First-principles data

bare Cu(100), tetrakis(dimethylamido)hafnium adsorbed on a full inhibitor layer of aniline (bound by aniline → C6H6N* + ½ H2; 3.9 per nm²), 1.01 nm² cell | r²SCAN+rVV10 | shortest distance from the molecule's H to an inhibitor's C: 2.69 Å | height of the precursor's Hf above the undisturbed layer's top heavy atom: 2.8 Å | net Bader charge of the adsorbed molecule: 0.00 e
bare TiN(100), reaction Ru(acac)2(CO)2 → C12H13O6Ru* + H* (by C-H scission, with the H going to the surface's N; Ru(acac)2(CO)2 = bis(acetylacetonato)dicarbonylruthenium) at a full inhibitor layer of bis(dimethylamino)dimethylsilane (bound by SiMe2(NMe2)2 → SiC4H12N* + C2H6N*; 1.1 per nm²), 1.78 nm² cell, gas at 10 Pa | transition-state theory on r²SCAN+rVV10 (remark: not checked against measurements; with estimated vibrations) | log10 of the prefactor of the reaction from the adsorbed state in s⁻¹ (250 °C): 13.1 | log10 of the rate constant of the reaction from the adsorbed state in s⁻¹ (250 °C): -0.2
hydroxylated m-HfO2(-111) (2.3 terminal OH/nm², 2.3 bridging OH/nm²), reaction Ru(tmm)(CO)3 → Ru(tmm)(CO)2* + CO (Ru(tmm)(CO)3 = tricarbonyl(trimethylenemethane)ruthenium) at a full inhibitor layer of (dimethylamino)trimethylsilane (bound by SiMe3(NMe2) + H* → SiC3H9* + C2H7N; 3.1 per nm²), less one molecule per cell,, 1.31 nm² periodic slab model | r²SCAN+rVV10 (remark: the reference layer relaxed to a lower form) | reacting Ru-O distance at the transition state: 2.61 Å | reacting Ru-C distance at the transition state: 2.73 Å
amorphous SiO2 film surface with an areal OH density of 4.1/nm², H2 adsorbed on a full inhibitor layer of butyl(dimethylamino)dimethylsilane (bound by SiMe2(nBu)(NMe2) + H* → SiC6H15* + C2H7N; 2.1 per nm²), in-plane cell area 1.45 nm², pressure of the gas 10 Pa | transition-state theory on rev-vdW-DF2//r²SCAN+rVV10 (remark: r2SCAN+rVV10 missed its lab check on layers' densities and losses; one patch of a glass that a learned potential made; the slab has a lower form) | log10 of the equilibrium fractional coverage by the intact molecule, ignoring reactions (250 °C): -9.7
Ru (0001), bare, reaction [C11H26NSi]* + Hf(NMe2)4 → NMe2* + [C11H26NSi]Hf(NMe2)3* (Hf(NMe2)4 = tetrakis(dimethylamido)hafnium) at a full inhibitor layer of (dimethylamino)dimethyl(octyl)silane (bound by SiMe2(nOct)(NMe2) → SiC12H28N* + ½ H2; 1.9 per nm²), less one molecule per cell,, 1.57 nm² periodic slab model | rev-vdW-DF2//r²SCAN+rVV10 (remark: not checked against measurements; from a constrained structure, not a true saddle; the reference layer relaxed to a lower form) | transition-state energy (relative to the separated reactants): 1.69 eV | activation barrier (from the adsorbed state): 2.73 eV
wurtzite CoO(0001) with 5.7 bridging OH per nm² (a model of native cobalt oxide), reaction Ru(tmm)(CO)3 → Ru(tmm)(CO)2* + CO (Ru(tmm)(CO)3 = tricarbonyl(trimethylenemethane)ruthenium) at a full inhibitor layer of butylphosphonic acid (bound by BuPO3H2 → PC4H10O3* + H*; 2.8 per nm²), less one molecule per cell,, 1.40 nm² periodic slab model | HSE06-D3(BJ)//r²SCAN+rVV10 (remark: not checked against measurements; a product has no bond to the surface, and might desorb) | reaction energy (from the separated reactants to the adsorbed products): 0.50 eV
W (110), bare, reaction [C4H11O3Si]H* + Hf(NMe2)4 → [C4H11O3Si]Hf(NMe2)3* + HNMe2 (Hf(NMe2)4 = tetrakis(dimethylamido)hafnium) at a full inhibitor layer of butyltrihydroxysilane (bound by Si(nBu)(OH)3 → SiC4H11O3* + ½ H2; 5.4 per nm²), 1.48 nm² periodic slab model | optB88-vdW//r²SCAN+rVV10 (remark: not checked against measurements; from a constrained structure, not a true saddle) | transition-state energy (relative to the separated reactants): 3.10 eV | activation barrier (from the adsorbed state): 3.87 eV
(2×1)-reconstructed Si(100) with each dimer capped by one NH2 and one H (NH2 groups all on the same side of the row), HfCl4 adsorbed, 1.18 nm² periodic slab model | r²SCAN+rVV10 | shortest distance from the molecule's Hf to the surface's N: 2.41 Å | elongation of the molecule's most stretched Hf-Cl bond on adsorption: 5 %